First-principles data

We ran r2SCAN+rVV10 on the (001) surface of Hf4ON (P2/m) and found that its work function Φ is 4.36 eV.

When the (1 1 4) Cu4La3Ge4 surface (Immm) is calculated with r²SCAN, the E_surf is 1.15 J/m2.

When WPb3O6 (P21/c) is calculated with HSE06+D3, the magnetic moment per atom is 0.00 μB per atom.

We ran r2SCAN+rVV10 on Au2Ag3 (C2/m) and found that its modulus of rigidity (G) is 33 GPa and its Young's modulus of elasticity is 91 GPa.